Calculated properties

Crystal, System, Theory, Remark, Result
InGaZnO4 in the amorphous state, "In atom (with a share of the trapped electrons; neighbours O at 2.11, 2.15 and 2.18 Å; nearest metal In at 2.84 Å; 1.31 Å from the defect) at an O vacancy (charge 0; the missing O was bonded to 3 In and 1 Zn; nearest metals In at 1.3 Å, In at 2.1 Å, Zn at 2.2 Å, In at 2.9 Å and Ga at 3.0 Å)", DFT (r2SCAN), "such values missed their lab check, which had only other elements; a learned potential made the glass; the sign means little, as η is near 1", QCC C_Q for In-115 162 MHz; quadrupolar asymmetry parameter η_Q 0.94
single Al adatom on suspended monolayer 1H (trigonal prismatic) MoS2 with one Mo site occupied by Nb, "where it lands, in a periodic sheet of 81 atoms", r2SCAN+rVV10, -, HOMO energy relative to the vacuum level on the atom's side -5.85 eV; lowest unoccupied molecular orbital (LUMO) energy with respect to the vacuum on the atom's side of the sheet -4.23 eV
"solution-phase oxidation by HO2⁻ of the Si–Si linkage in Si(SiH3)2(OH)–SiH3 (a cluster mimicking silicon, with water as solvent)", "no further explicit waters, etchant at 1 mol/L, multistep oxidation", r2SCAN-D4/SMD//B3LYP-D4, "this method missed its lab check; with so few waters the separated reactants lie too high, so the etchant seems too reactive", "reactant-complex free energy at 25 °C, referenced to the free reactants -42.8 kJ mol⁻¹; ΔG_TS1 referenced to the separate reactants (Si–O bond making and H transfer, T = 25 °C) 3.5 kJ mol⁻¹; ΔG(INT) vs. separated reactants (adduct, 25 °C) -42.3 kJ mol⁻¹; Gibbs free energy of TS2 (Si–O formation, Si–Si and O–O cleavage, H transfer) relative to the separated reactants at 25 °C -42.5 kJ mol⁻¹; ΔG of the product complex vs. separated reactants (25 °C) -544.9 kJ mol⁻¹"
the 180° domain wall on (11-20) in wurtzite BN, "the armchair inversion boundary, at +4% biaxial strain across the polar axis", r2SCAN+rVV10, this method missed its lab check, "normal expansion at the domain wall, δ_⊥ 4 pm"
amorphous Si3N4 surface with 4.3 NH2 nm⁻² and 4.3 NH nm⁻², "reaction N-H* + Hf(NMe2)4 → N-Hf(NMe2)3* + HNMe2 (Hf(NMe2)4 = tetrakis(dimethylamido)hafnium) at a full inhibitor layer of butylamine (bound by BuNH2 → C4H11N*; 1.7 per nm²), less one molecule per cell,, 1.16 nm² cell", r2SCAN+rVV10, one patch of a glass that a learned potential made; the slab has a lower form, Bader net atomic charge of the reacting Hf at the saddle point 2.52 e
amorphous In-Ga-Zn oxide (In:Ga:Zn = 2:2:1), "Ga atom (bonded to 5 O at 1.87 to 2.09 Å), defect-free, quenched sample 3", LAK on r2SCAN geometries, such values missed their lab check; a learned potential made the glass, gallium-71 quadrupolar coupling C_Q -20.1 MHz
In-Ga-O in the amorphous phase (In:Ga at. ratio 1:5), "Ga atom (bonded to 4 O; 3.59 Å from the defect) at an O vacancy holding two H (charge 0; as two H on metals; the missing O was bonded to 3 Ga; nearest metals Ga at 2.0 Å, Ga at 2.0 Å, Ga at 2.5 Å, Ga at 3.2 Å and Ga at 3.6 Å)", DFT (r2SCAN), such values missed their lab check; a learned potential made the glass, gallium-71 quadrupolar coupling C_Q 22.7 MHz; quadrupolar asymmetry parameter η_Q 0.83
Ru(0001) (clean surface), "reaction [C2F3O2]* + HfCp(NMe2)3 → NMe2* + [C2F3O2]Hf(C5H5)(NMe2)2* (HfCp(NMe2)3 = (cyclopentadienyl)tris(dimethylamido)hafnium) at a full inhibitor layer of CF3COOH (bound by CF3COOH → C2O2F3* + ½ H2; 6.3 per nm²), 1.57 nm² cell", optB88-vdW//r2SCAN+rVV10, "not checked against measurements; a surface atom is drawn up, over an unknown barrier; from a constrained structure, not a true saddle; its electronic state is in doubt; the adsorbed precursor is ionized, so this holds only at about one per cell", energy barrier with respect to the adsorbed state 8.25 eV